3C-carborundum [F-43m], Si-site Ag (Ag_Si), 3C polytype, charge -1, spin 1, about C3v symmetry, nucleus: Si with 4 C at 1.82 to 1.89 Å, 1.82 Å from the atom with the most spin, mean of 3 alike by PBEsol on HSE06 geometries -> spin density integrated over the atom's Voronoi cell 0.005 electrons
carbon [Fd-3m], Ni at a substitutional site (Ni_C), charge -1, spin 3/2, about Td symmetry, nucleus: Ni with 4 C at 1.77 Å, part of the defect and with the most spin by PBEsol on HSE06 geometries -> spin density integrated over the atom's Voronoi cell 1.222 electrons
sinoite (disilicon dinitride oxide), Si-site Cr (Cr_Si), charge 0, spin 1, about C1 symmetry, nucleus: Si with 1 O at 1.62 Å and 3 N at 1.71 to 1.73 Å, 3.0 Å from the atom with the most spin by PBEsol on HSE06 geometries -> spin density integrated over the atom's Voronoi cell 0.008 electrons
3C-gallium(III) phosphide, H–Te complex (H_i–Te_P), charge +1, spin 1/2, about Cs symmetry, nucleus: Te with 4 Ga at 2.62 to 2.66 Å and 1 H at 2.64 Å, part of the defect, 5.98 Å from the atom with the most spin by PBEsol on HSE06 geometries (remark: this charge is never the stable one) -> spin density integrated over the atom's Voronoi cell 0.009 electrons
monoclinic HfO2 [P21/c], F on O's site next to Zr on Hf's site, charge 0, spin 1/2, on the O site with 3 Hf at a mean 2.08 Å, about C1 symmetry, nucleus: Hf with 7 O at 2.05 to 2.28 Å, 3.57 Å from the atom with the most spin by r2SCAN on HSE06 geometries -> spin density integrated over the atom's Voronoi cell 0.015 electrons
hafnon (hafnium orthosilicate), N–N complex (N_O–N_O), charge -1, spin 1/2, about C1 symmetry, nucleus: Si with 3 O at 1.62 to 1.63 Å and 1 N at 1.70 Å, 1.7 Å from the atom with the most spin by r2SCAN on HSE06 geometries (remark: this charge is never the stable one) -> spin density integrated over the atom's Voronoi cell 0.010 electrons
monoclinic zirconium oxide [P2_1/c], vacancy–Ga complex (v_O–Ga_Zr), charge -2, spin 1/2, on the O site with 3 Zr at a mean 2.09 Å, about C1 symmetry, nucleus: Zr with 7 O at 2.04 to 2.27 Å, 3.46 Å from the atom with the most spin by r2SCAN on HSE06 geometries -> spin density integrated over the atom's Voronoi cell 0.015 electrons
β-trisilicon tetranitride, Si–O complex (Si_N–O_N), charge -1, spin 1/2, on the N site with 3 Si at a mean 1.74 Å and the N site with 3 Si at a mean 1.74 Å, about C1 symmetry, nucleus: Si with 3 N at 1.75 to 1.76 Å and 1 Si at 2.19 Å, 2.86 Å from the atom with the most spin by r2SCAN on HSE06 geometries -> spin density integrated over the atom's Voronoi cell 0.013 electrons
wurtzite AlN [P63mc], O on N's site next to Zr on Al's site, charge 0, spin 1, about Cs symmetry, nucleus: Zr with 4 N at 2.10 to 2.69 Å and 1 O at 2.21 Å, part of the defect and with the most spin by DD-PBE0 on HSE06 geometries (remark: the ground state is unsure) -> spin density integrated over the atom's Voronoi cell 1.052 electrons
A-lanthanum(III) oxide, N–Hf complex (N_O–Hf_La), charge +1, spin 1/2, on the O site with 6 La at a mean 2.73 Å, about C1 symmetry, nucleus: La with 6 O at 2.36 to 2.77 Å and 1 N at 2.65 Å, 2.65 Å from the atom with the most spin by DFT-HSE06 (remark: this charge is never the stable one) -> spin density integrated over the atom's Voronoi cell 0.039 electrons, PAW-sphere s spin population of the atom 0.004 electrons, p-orbital spin population in the atom's PAW sphere 0.016 electrons, Nd↑ − Nd↓ in the atom's PAW sphere 0.009 electrons, f-orbital spin population in the atom's PAW sphere 0.005 electrons
wurtzite gallium(III) nitride, Sc–As complex (Sc_Ga–As_N), charge +2, spin 1, about Cs symmetry, nucleus: Sc with 4 N at 2.04 to 2.26 Å, 1 As at 2.52 Å and 3 Ga at 2.73 Å, part of the defect, 2.52 Å from the atom with the most spin by r2SCAN on HSE06 geometries -> spin density integrated over the atom's Voronoi cell 0.000 electrons
diamond cubic Si [Fd-3m], Se on Si's site next to Te on Si's site, charge +1, spin 1/2, about C3v symmetry, nucleus: Si with 4 Si at 2.36 Å, 5.81 Å from the atom with the most spin, mean of 6 alike by r2SCAN on HSE06 geometries (remark: probably depends on the cell's size; sensitive to the k-mesh) -> spin density integrated over the atom's Voronoi cell 0.008 electrons
rutile GeO2 [P42/mnm], N on O's site next to N on O's site, charge +1, spin 1/2, about C1 symmetry, nucleus: Ge with 5 O at 1.84 to 1.93 Å and 1 N at 1.93 Å, 1.93 Å from the atom with the most spin by DD-PBE0 on HSE06 geometries (remark: this charge is never the stable one) -> spin density integrated over the atom's Voronoi cell -0.005 electrons
rutile stannic oxide [P4_2/mnm], Zn–N complex (Zn_Sn–N_O), charge 0, spin 1/2, about C1 symmetry, nucleus: Sn with 5 O at 2.02 to 2.11 Å and 1 N at 2.16 Å, 2.16 Å from the atom with the most spin by DFT-HSE06 -> spin density integrated over the atom's Voronoi cell -0.004 electrons, PAW-sphere s spin population of the atom -0.006 electrons, p-orbital spin population in the atom's PAW sphere -0.007 electrons, Nd↑ − Nd↓ in the atom's PAW sphere 0.002 electrons, f-orbital spin population in the atom's PAW sphere 0.002 electrons
zirconium orthosilicate [I4_1/amd], P–F complex (P_Si–F_O), charge -1, spin 1/2, about C1 symmetry, nucleus: P with 3 O at 1.62 to 1.65 Å, part of the defect, 3.06 Å from the atom with the most spin by r2SCAN on HSE06 geometries (remark: this charge is never the stable one) -> spin density integrated over the atom's Voronoi cell 0.044 electrons
α-aluminium oxide, Ga–Ga complex (Ga_Al–Ga_Al), charge +1, spin 1/2, about C1 symmetry, nucleus: Al with 6 O at 1.85 to 1.97 Å, 3.31 Å from the atom with the most spin by DD-PBE0 on HSE06 geometries -> spin density integrated over the atom's Voronoi cell -0.001 electrons
β-gallia [C2/m], Li–F complex (Li_Ga–F_O), charge 0, spin 1/2, on the Ga site with 4 O at a mean 1.84 Å and the O site with 3 Ga at a mean 1.91 Å, about C1 symmetry, nucleus: Ga with 4 O at 1.82 to 1.89 Å, 1.89 Å from the atom with the most spin by DD-PBE0 on HSE06 geometries -> spin density integrated over the atom's Voronoi cell -0.006 electrons
cubic indium(III) phosphide [F-43m], In-on-P antisite defect (In_P), charge 0, spin 1, about C3v symmetry, nucleus: In with 4 P at 2.54 to 2.56 Å, 6.56 Å from the atom with the most spin, mean of 3 alike by PBEsol on HSE06 geometries -> spin density integrated over the atom's Voronoi cell 0.009 electrons
diamond-cubic germanium [Fd-3m], Cd at a substitutional site (Cd_Ge), at the measured lattice, charge 0, spin 1, about C3v symmetry, nucleus: Ge with 4 Ge at 2.45 to 2.46 Å, 3.94 Å from the atom with the most spin, mean of 6 alike by r2SCAN on HSE06 geometries (remark: probably depends on the cell's size; sensitive to the k-mesh) -> spin density integrated over the atom's Voronoi cell 0.032 electrons
zinc-blende Si0.5Ge0.5, Si-site Ag (Ag_Si), an ordered alloy, charge +1, spin 1, about Cs symmetry, nucleus: Ge with 3 Si at 2.37 to 2.40 Å and 1 Ag at 2.53 Å, 4.16 Å from the atom with the most spin, mean of 2 alike by DFT-HSE06 -> spin density integrated over the atom's Voronoi cell 0.255 electrons, PAW-sphere s spin population of the atom 0.013 electrons, p-orbital spin population in the atom's PAW sphere 0.137 electrons, Nd↑ − Nd↓ in the atom's PAW sphere 0.003 electrons
ordered Hf0.5Zr0.5O2 [Pc], vacancy–W complex (v_O–W_Hf), polar orthorhombic phase, Hf and Zr in alternate (001) planes, charge +3, spin 1/2, on the O site with 2 Hf and 2 Zr at a mean 2.19 Å, about C1 symmetry, nucleus: Hf with 7 O at 1.98 to 2.83 Å, 3.96 Å from the atom with the most spin by r2SCAN on HSE06 geometries -> spin density integrated over the atom's Voronoi cell 0.004 electrons
zinc-blende GaAs [F-43m], Ga on As's site next to O on As's site, charge 0, spin 1/2, about C1 symmetry, nucleus: Ga with 3 As at 2.46 to 2.50 Å and 1 Ga at 2.49 Å, 2.49 Å from the atom with the most spin by DD-PBE0 on HSE06 geometries -> spin density integrated over the atom's Voronoi cell 0.081 electrons
rutile titania [P4_2/mnm], Ti-site vanadium, charge 0, spin 1/2, about C2v symmetry, nucleus: V with 6 O at 1.73 to 2.16 Å, part of the defect and with the most spin by DFT-HSE06 (remark: its structure isn't quite that of the measured centre) -> spin density integrated over the atom's Voronoi cell 0.981 electrons, PAW-sphere s spin population of the atom 0.008 electrons, p-orbital spin population in the atom's PAW sphere 0.008 electrons, Nd↑ − Nd↓ in the atom's PAW sphere 0.969 electrons